Crystal & Space group & Case & Functional & ΔE$_{f}$ [eV] \\
\hline
Ge$_{2}$SiC & P-4m2, #115 & neutral V$_{Ge}$ defect, 32-atom cell, from the pure elements & PET-MAD-S 1.6 (machine-learned potential) & 1.68 \\